Calculated properties

With GFN1-xTB (tight binding), we obtain for Si3Ge2Sn (space group P3m1, No. 156) ((0001) in-plane biaxial strain of +1.2%) a lowest optical phonon frequency at Γ (imaginary shown as negative) of 40.34 cm⁻¹.